Computed values

| Formula | Theory | Ti-H distance (new bond in the first product) [Å] | Ti-H Mayer bond order (new bond in the first product) | Hirshfeld charge on the Ti in the first product [e] | Si-O distance (new bond in the second product) [Å] | Si-O Mayer bond order (new bond in the second product) | Hirshfeld charge on the Si at the reaction site in the second product [e] |
|---|---|---|---|---|---|---|---|
| gas-phase ligand exchange between Ti(CH₃CH(CH₃)O)4 and Si₂H₆ yielding TiH(CH₃CH(CH₃)O)3 and CH₃CH(CH₃)OSiH₂SiH₃ | ωB97X-D3(BJ) | 1.70 | 0.95 | 0.54 | 1.65 | 1.14 | 0.29 |